PBEsol gives orthorhombic Ga2BP3 in Imm2 (+1.5% biaxial strain in the (001) plane) a me* of 0.33 m_0.